{"formula": "ZnO", "case": "S_O-Na_Zn complex, charge +1, C1 symmetry, local vibrational mode: the 2nd highest of 3 found about its light atoms, in a phonon gap", "xc": "r²SCAN", "remark": "its lab check passed, but had no case like this", "isotopic shift of the harmonic frequency on replacing the defect's ³²S with ³⁴S [1/cm]": -5.9}